First-principles data

[HSE] wurtzite GaN (P6₃mc), vacancy–F complex (Va_Ga–F_N), q = 0, S = 1/2, approximately C1 symmetry: net spin magnetization summed over all F sites = 0.00 electrons, net spin magnetization summed over all Ga sites = -0.01 electrons, net spin magnetization summed over all N sites = 1.01 electrons
[DD-PBE0 on HSE06 geometries] low quartz (O₂Si), F interstitial (Fᵢ), q = 0, S = 1/2, approximately C1 symmetry: net spin magnetization summed over all F sites = 0.00 electrons, net spin magnetization summed over all O sites = 1.01 electrons, net spin magnetization summed over all Si sites = -0.01 electrons
[r²SCAN on HSE06 geometries] monoclinic HfO₂, H–F complex (Hᵢ–Fᵢ), q = -1, S = 1/2, approximately C1 symmetry (remark: this charge is never the stable one): net spin magnetization summed over all F sites = 0.00 electrons, net spin magnetization summed over all H sites = 0.01 electrons, net spin magnetization summed over all Hf sites = 0.65 electrons, net spin magnetization summed over all O sites = 0.33 electrons